DFT results

PBE predicts that trigonal MgZnO2 (space group P3m1, no. 156) (4 + 4 superlattice) has a mass density of 4.112 g cm⁻³, a mean nearest-neighbor separation of 1.996 angstrom, a length of lattice vector a of 3.297 angstrom, a unit-cell parameter c of 20.88 angstrom, a mean interatomic distance between zinc and its 4 nearest neighbouring atoms of 2.007 angstrom and a mean interatomic distance between magnesium and its 4 nearest neighbouring atoms of 1.992 angstrom.

PBEsol predicts that MgZnSn2O6 (space group Pm) (2 + 2 superlattice) has a mass density of 5.951 g cm⁻³, a mean nearest-neighbor separation of 2.035 angstrom, a length of lattice vector a of 7.050 angstrom, a b of 3.417 angstrom, a unit-cell parameter c of 9.813 angstrom and an angle β between the conventional lattice vectors a and c of 92.74 deg.

PBE gives monoclinic Al3Ga3As2Sb4 (space group Pm, no. 6) (1 + 1 superlattice) a mass density of 4.584 g cm⁻³, a mean nearest-neighbor separation of 2.587 angstrom, a length of lattice vector a of 7.429 angstrom, a b of 4.298 angstrom, a unit-cell parameter c of 10.52 angstrom and an angle β between the conventional lattice vectors a and c of 90.09 deg.

PBE gives rhombohedral Sn2ZrRuO6 (space group R3m, no. 160) a mass density of 6.310 g cm⁻³, a mean nearest-neighbor separation of 2.078 angstrom, a length of lattice vector a of 5.761 angstrom, a unit-cell parameter c of 14.44 angstrom and a mean interatomic distance between tin and its 3 nearest neighbouring atoms of 2.341 angstrom.

r2SCAN+D3(BJ) gives trigonal TaNbSe2Te2 (space group P3m1, no. 156) a mass density of 7.686 g cm⁻³, a mean nearest-neighbor separation of 2.662 angstrom, a length of lattice vector a of 3.566 angstrom, a unit-cell parameter c of 13.48 angstrom and a mean interatomic distance between selenium and its 3 nearest neighbouring atoms of 2.593 angstrom.

r²SCAN gives SnPbSeS (space group P4/mmm) a mass density of 6.711 g cm⁻³, a mean nearest-neighbor separation of 2.997 angstrom, a length of lattice vector a of 4.239 angstrom, a unit-cell parameter c of 6.017 angstrom and a mean interatomic distance between sulfur and its 6 nearest neighbouring atoms of 3.001 angstrom.

PBE predicts that trigonal IrNiPtCu3 (space group P3m1, no. 156) (1 + 1 superlattice) has a mass density of 13.37 g cm⁻³, a mean nearest-neighbor separation of 2.594 angstrom, a length of lattice vector a of 2.671 angstrom, a unit-cell parameter c of 12.80 angstrom, a mean interatomic distance between platinum and its 12 nearest neighbouring atoms of 2.695 angstrom and a mean interatomic distance between nickel and its 12 nearest neighbouring atoms of 2.614 angstrom.

r2SCAN+D3(BJ) gives orthorhombic SbAsS2I2 (space group Pmc2_1, no. 26) (2 + 2 superlattice) a mass density of 4.926 g cm⁻³, a mean nearest-neighbor separation of 2.585 angstrom, a length of lattice vector a of 3.970 angstrom, a b of 10.14 angstrom, a unit-cell parameter c of 8.620 angstrom and a mean interatomic distance between antimony and its 3 nearest neighbouring atoms of 2.611 angstrom.

LDA gives K4Cl2IBr (space group P2/m) (1 + 1 superlattice) a mass density of 2.818 g cm⁻³, a mean nearest-neighbor separation of 3.110 angstrom, a length of lattice vector a of 7.760 angstrom, a b of 4.480 angstrom, a unit-cell parameter c of 7.800 angstrom and an angle β between the conventional lattice vectors a and c of 109.4 deg.

PBE gives monoclinic PdAuCu2Sn4 (space group P2/m, no. 10) (1 + 1 superlattice) a mass density of 9.018 g cm⁻³, a mean nearest-neighbor separation of 2.710 angstrom, a length of lattice vector a of 5.458 angstrom, a b of 4.157 angstrom, a unit-cell parameter c of 7.346 angstrom and an angle β between the conventional lattice vectors a and c of 90.16 deg.

r²SCAN predicts that orthorhombic TiNbCo2Pt2Al2 (space group Pmmm, no. 47) (1 + 1 superlattice) has a mass density of 10.41 g cm⁻³, a mean nearest-neighbor separation of 2.626 angstrom, a length of lattice vector a of 3.653 angstrom, a b of 3.773 angstrom, a unit-cell parameter c of 8.135 angstrom and a mean interatomic distance between titanium and its 12 nearest neighbouring atoms of 2.695 angstrom.

PBE predicts that Ta2CuAgS4 (space group P3m1) (2 + 2 superlattice) has a mass density of 7.886 g cm⁻³, a mean nearest-neighbor separation of 2.394 angstrom, a length of lattice vector a of 3.364 angstrom, a unit-cell parameter c of 28.43 angstrom, a mean interatomic distance between copper and its 4 nearest neighbouring atoms of 2.314 angstrom and a mean interatomic distance between silver and its 4 nearest neighbouring atoms of 2.685 angstrom.

PBE predicts that orthorhombic AlInGaP2As (space group Pmm2, no. 25) (1 + 1 superlattice) has a mass density of 4.104 g cm⁻³, a mean nearest-neighbor separation of 2.433 angstrom, a length of lattice vector a of 4.051 angstrom, a b of 12.15 angstrom, a unit-cell parameter c of 5.728 angstrom and a mean interatomic distance between indium and its 4 nearest neighbouring atoms of 2.576 angstrom.

PBEsol predicts that trigonal AlGaAs2 (space group P3m1, no. 156) (1 + 1 superlattice) has a mass density of 4.488 g cm⁻³, a mean nearest-neighbor separation of 2.453 angstrom, a length of lattice vector a of 4.000 angstrom, a unit-cell parameter c of 6.585 angstrom, a mean interatomic distance between gallium and its 4 nearest neighbouring atoms of 2.456 angstrom and a mean interatomic distance between aluminum and its 4 nearest neighbouring atoms of 2.456 angstrom.

PBEsol predicts that monoclinic MnCoAs2P2 (space group P2/m, no. 10) (1 + 1 superlattice) has a mass density of 6.529 g cm⁻³, a mean nearest-neighbor separation of 2.295 angstrom, a length of lattice vector a of 5.116 angstrom, a b of 2.794 angstrom, a unit-cell parameter c of 5.796 angstrom and an angle β between the conventional lattice vectors a and c of 91.51 deg.

LDA predicts that monoclinic SiGeN2O (space group Cm, no. 8) (2 + 2 superlattice) has a mass density of 3.820 g cm⁻³, a mean nearest-neighbor separation of 1.719 angstrom, a length of lattice vector a of 5.594 angstrom, a b of 9.053 angstrom, a unit-cell parameter c of 9.938 angstrom and an angle β between the conventional lattice vectors a and c of 90.09 deg.

PBE predicts that hexagonal YBiSc2O6 (space group P-6m2, no. 187) (2 + 2 superlattice) has a mass density of 5.592 g cm⁻³, a mean nearest-neighbor separation of 2.134 angstrom, a length of lattice vector a of 3.613 angstrom, a unit-cell parameter c of 25.41 angstrom, a mean interatomic distance between yttrium and its 6 nearest neighbouring atoms of 2.313 angstrom and a mean interatomic distance between bismuth and its 6 nearest neighbouring atoms of 2.402 angstrom.

PBEsol predicts that 2H-CuGaO2 (space group P6_3/mmc, no. 194) has a mass density of 6.271 g cm⁻³, a mean nearest-neighbor separation of 1.882 angstrom, a length of lattice vector a of 2.974 angstrom, a unit-cell parameter c of 11.43 angstrom and a mean interatomic distance between gallium and its 6 nearest neighbouring atoms of 1.993 angstrom. Experimentally, CuGaO2 (R-3m) has a density of 6.034 g/cm³ (X-ray).

PBEsol gives CuAu-ordered Ga2SbAs (space group P-4m2, no. 115) (1 + 1 superlattice) a mass density of 5.458 g cm⁻³, a mean nearest-neighbor separation of 2.523 angstrom, a length of lattice vector a of 4.167 angstrom, a unit-cell parameter c of 5.889 angstrom, a mean interatomic distance between antimony and its 4 nearest neighbouring atoms of 2.612 angstrom and a mean interatomic distance between arsenic and its 4 nearest neighbouring atoms of 2.493 angstrom.

PBEsol gives tetragonal TiAl (space group P4/nmm, no. 129) (2 + 2 superlattice) a mass density of 3.860 g cm⁻³, a mean nearest-neighbor separation of 2.806 angstrom, a length of lattice vector a of 2.806 angstrom, a unit-cell parameter c of 8.176 angstrom, a mean interatomic distance between aluminum and its 12 nearest neighbouring atoms of 2.833 angstrom and a mean interatomic distance between titanium and its 12 nearest neighbouring atoms of 2.837 angstrom. Measurements on TiAl (γ, tetragonal, P4/mmm) find a density of 3.84 g/cm³.

PBEsol gives tetragonal Rb4KNaAu2O2 (space group P4/mmm, no. 123) (2 + 2 superlattice) a mass density of 4.653 g cm⁻³, a mean nearest-neighbor separation of 2.783 angstrom, a length of lattice vector a of 5.552 angstrom, a unit-cell parameter c of 19.21 angstrom, a mean interatomic distance between potassium and its 2 nearest neighbouring atoms of 2.582 angstrom and a mean interatomic distance between sodium and its 2 nearest neighbouring atoms of 2.221 angstrom.

PBEsol predicts that monoclinic Fe2TeSeS2 (space group Pm, no. 6) (2 + 2 superlattice) has a mass density of 6.783 g cm⁻³, a mean nearest-neighbor separation of 2.282 angstrom, a length of lattice vector a of 4.690 angstrom, a b of 3.532 angstrom, a unit-cell parameter c of 11.30 angstrom and an angle β between the conventional lattice vectors a and c of 90.07 deg.

PBEsol predicts that Mn6AgZnCN (space group P4/mmm) (2 + 2 superlattice) has a mass density of 7.952 g cm⁻³, a mean nearest-neighbor separation of 2.049 angstrom, a length of lattice vector a of 3.790 angstrom, a unit-cell parameter c of 15.38 angstrom, a mean interatomic distance between nitrogen and its 6 nearest neighbouring atoms of 1.904 angstrom and a mean interatomic distance between carbon and its 6 nearest neighbouring atoms of 1.911 angstrom.

PBEsol predicts that Ca4AsPO (space group P4/mmm) (2 + 2 superlattice) has a mass density of 3.088 g cm⁻³, a mean nearest-neighbor separation of 2.529 angstrom, a length of lattice vector a of 4.483 angstrom, a unit-cell parameter c of 15.10 angstrom, a mean interatomic distance between phosphorus and its 9 nearest neighbouring atoms of 3.091 angstrom and a mean interatomic distance between arsenic and its 9 nearest neighbouring atoms of 3.116 angstrom.

r²SCAN predicts that hexagonal Ta2CN (space group P-62m, no. 189) (1 + 1 superlattice) has a mass density of 13.63 g cm⁻³, a mean nearest-neighbor separation of 2.103 angstrom, a length of lattice vector a of 5.268 angstrom, a unit-cell parameter c of 5.897 angstrom, a mean interatomic distance between nitrogen and its 5 nearest neighbouring atoms of 2.182 angstrom and a mean interatomic distance between carbon and its 5 nearest neighbouring atoms of 2.154 angstrom.

PBEsol gives ZnCdSeTe (space group P3m1) (1 + 1 superlattice) a mass density of 5.723 g cm⁻³, a mean nearest-neighbor separation of 2.536 angstrom, a length of lattice vector a of 4.282 angstrom, a unit-cell parameter c of 7.024 angstrom, a mean interatomic distance between cadmium and its 4 nearest neighbouring atoms of 2.673 angstrom and a mean interatomic distance between zinc and its 4 nearest neighbouring atoms of 2.579 angstrom.

PBE gives tetragonal BaSrCuO2Te (space group P4/mmm, no. 123) (2 + 2 superlattice) a mass density of 5.741 g cm⁻³, a mean nearest-neighbor separation of 2.515 angstrom, a length of lattice vector a of 4.091 angstrom, a unit-cell parameter c of 15.49 angstrom, a mean interatomic distance between barium and its 4 nearest neighbouring atoms of 2.760 angstrom and a mean interatomic distance between strontium and its 4 nearest neighbouring atoms of 2.579 angstrom.

PBE predicts that tetragonal CsRbSn2Br6 (space group P4/mmm, no. 123) (2 + 2 superlattice) has a mass density of 3.795 g cm⁻³, a mean nearest-neighbor separation of 3.178 angstrom, a length of lattice vector a of 5.892 angstrom, a unit-cell parameter c of 23.57 angstrom, a mean interatomic distance between cesium and its 12 nearest neighbouring atoms of 4.191 angstrom and a mean interatomic distance between rubidium and its 12 nearest neighbouring atoms of 4.143 angstrom.

PBE gives trigonal BaCaAl4Pb2Si2 (space group P3m1, no. 156) (2 + 2 superlattice) a mass density of 4.782 g cm⁻³, a mean nearest-neighbor separation of 2.730 angstrom, a length of lattice vector a of 4.397 angstrom, a unit-cell parameter c of 31.35 angstrom, a mean interatomic distance between calcium and its 9 nearest neighbouring atoms of 3.287 angstrom and a mean interatomic distance between barium and its 9 nearest neighbouring atoms of 3.551 angstrom.

PBE gives trigonal CdHgS2 (space group P3m1, no. 156) (1 + 1 superlattice) a mass density of 5.916 g cm⁻³, a mean nearest-neighbor separation of 2.576 angstrom, a length of lattice vector a of 4.219 angstrom, a unit-cell parameter c of 6.866 angstrom, a mean interatomic distance between cadmium and its 4 nearest neighbouring atoms of 2.572 angstrom and a mean interatomic distance between mercury and its 4 nearest neighbouring atoms of 2.590 angstrom.

PBE predicts that rhombohedral InGaO3 (space group R3c, no. 161) has a mass density of 6.705 g cm⁻³, a mean nearest-neighbor separation of 2.001 angstrom, a length of lattice vector a of 5.330 angstrom, a unit-cell parameter c of 14.04 angstrom and a mean interatomic distance between gallium and its 6 nearest neighbouring atoms of 2.057 angstrom.

r2SCAN+D3(BJ) predicts that trigonal Sn2Ge2S3Se4Te (space group P3m1, no. 156) (4 + 4 superlattice) has a mass density of 5.334 g cm⁻³, a mean nearest-neighbor separation of 2.597 angstrom, a length of lattice vector a of 3.670 angstrom, a unit-cell parameter c of 49.22 angstrom, a mean interatomic distance between tin and its 6 nearest neighbouring atoms of 2.661 angstrom and a mean interatomic distance between germanium and its 6 nearest neighbouring atoms of 2.575 angstrom.